{"compound": "individual Zn atom on an uncovered ZrN(100) substrate", "method": "transition-state theory on RPBE with r2SCAN+rVV10's prefactor", "remark": "the same calculation in r2SCAN+rVV10 missed its lab check on barriers; the program warned about an electronic state; only a scale, as the barrier is under 3 kT", "surface-diffusion hop rate per path, lowest-barrier direction, 25 °C [s⁻¹]": 6.7e+11, "surface-diffusion hop rate per path, lowest-barrier direction, 100 °C [s⁻¹]": 8.4e+11, "surface-diffusion hop rate per path, lowest-barrier direction, 250 °C [s⁻¹]": 1.1e+12, "surface-diffusion hop rate per path, lowest-barrier direction, 400 °C [s⁻¹]": 1.3e+12}